Calculated properties

crystal, space group, method, result
Ba2NpMoO6, C2/m, HSE, sizes of the largest moments within atomic spheres (Np) 1.80 μB; sizes of the largest moments within atomic spheres (Mo) 1.62 μB
CuO, C2/m, HSE, calculated least direct gap 1.87 eV